DFT results

B4Nb2Sc in No. 71 | r2SCAN | imaginary part of the interband dielectric function at 3 eV 16 | imaginary part of the interband dielectric function at 5 eV 10
Ag5BiY6 in No. 71 | r2SCAN | imaginary part of the interband dielectric function at 0.5 eV 72 | imaginary part of the interband dielectric function at 0.75 eV 35 | imaginary part of the interband dielectric function at 1 eV 25 | imaginary part of the interband dielectric function at 1.25 eV 17 | imaginary part of the interband dielectric function at 1.5 eV 17 | imaginary part of the interband dielectric function at 2 eV 12
Mg2In in Immm | r2SCAN | imaginary part of the interband dielectric function at 3 eV 5.1 | imaginary part of the interband dielectric function at 5 eV 0.87
PtSr2Zn2 in No. 12 | r2SCAN | imaginary part of the interband dielectric function at 0.5 eV 85 | imaginary part of the interband dielectric function at 0.75 eV 44 | imaginary part of the interband dielectric function at 1 eV 31 | imaginary part of the interband dielectric function at 1.25 eV 18 | imaginary part of the interband dielectric function at 1.5 eV 13 | imaginary part of the interband dielectric function at 2 eV 10